{"formula": "PtCu3", "sg": "Pm-3m, no. 221", "case": "Hf_Cu defect, 1/24 substitution", "xc": "GGA-PBEsol", "substitution energy [eV]": -1.91}
{"formula": "gamma2-Mn5Al8", "sg": "R3m", "case": "Fe substituting for Mn (next to 6 Al and 6 Mn), 1 in 10", "xc": "r2SCAN+rVV10", "remark": "doubtful: it includes the strain energy of another functional's geometry", "substitution energy [eV]": 0.08}
{"formula": "Pd2Au5Zn", "sg": "Pbam, no. 55", "case": "Ga_Au defect (site 3 of 3), 1/20 substitution", "xc": "MACE-MPA-0 (machine-learned potential)", "substitution energy [eV]": -0.74}
{"formula": "La2Cu2O5", "sg": "Pbam, no. 55", "case": "As_Cu defect, 1/8 substitution", "xc": "optB88-vdW", "remark": "doubtful: it includes the strain energy of another functional's geometry", "substitution energy [eV]": 0.02}
{"formula": "RbPt2Se3", "sg": "R-3m, no. 166", "case": "S_Se defect, 1/12 substitution", "xc": "vdW-DF-C09", "remark": "doubtful: it includes the strain energy of another functional's geometry", "substitution energy [eV]": -0.53}
{"formula": "MgCu2SnSe4", "sg": "I-4", "case": "Bi substituting for Sn, 1 in 4", "xc": "SG4", "remark": "doubtful: it includes the strain energy of another functional's geometry", "substitution energy [eV]": 0.92}
{"formula": "ZnIn2", "sg": "Fm-3m, no. 225", "case": "Cd_In defect, 1/16 substitution", "xc": "PET-MAD-S 1.6 (machine-learned potential)", "substitution energy [eV]": -0.07}
{"formula": "HfSi2 (hafnium disilicide)", "sg": "C2/c, no. 15", "case": "Ga_Hf defect, 1/10 substitution", "xc": "MS0", "remark": "doubtful: it includes the strain energy of another functional's geometry", "substitution energy [eV]": 3.95}
{"formula": "NbMo3S2Se6", "sg": "P-6m2", "case": "I substituting for Se (site 3 of 3), 1 in 18", "xc": "r2SCAN meta-GGA", "remark": "doubtful: it includes the strain energy of another functional's geometry", "substitution energy [eV]": 1.75}
{"formula": "W2SSe2Te", "sg": "P3m1, no. 156", "case": "As_Se defect (site 2 of 2), 1/8 substitution", "xc": "DFT-LDA", "remark": "doubtful: it includes the strain energy of another functional's geometry", "substitution energy [eV]": 1.28}
{"formula": "In4Te2SeS", "sg": "R3m, no. 160", "case": "Bi_Te defect (site 1 of 2), 1/8 substitution", "xc": "r2SCAN+D3(BJ)", "substitution energy [eV]": 1.54}
{"formula": "CsBC4N4", "sg": "C2/c", "case": "Cd substituting for B, 1 in 4", "xc": "BEEF-vdW", "substitution energy [eV]": 5.03}
{"formula": "Cd4Zn3S7", "sg": "Imm2, no. 44", "case": "P_S defect (site 4 of 7), 1/14 substitution", "xc": "AM05", "remark": "doubtful: it includes the strain energy of another functional's geometry", "substitution energy [eV]": 2.36}
{"formula": "AgAlS2 (silver thioaluminate)", "sg": "P3m1, no. 156", "case": "Hg_Al defect, 1/9 substitution", "xc": "r2SCAN meta-GGA", "substitution energy [eV]": 4.08}
{"formula": "Mg2HgZnTe4", "sg": "Pm, no. 6", "case": "Bi_Te defect (next to 1 Hg, 1 Mg and 2 Zn), 1/16 substitution", "xc": "r2SCAN meta-GGA", "substitution energy [eV]": 1.95}
{"formula": "BeCdGe2P4", "sg": "I-4, no. 82", "case": "Cu_Cd defect, 1/5 substitution", "xc": "MACE-MPA-0 (machine-learned potential)", "substitution energy [eV]": -0.17}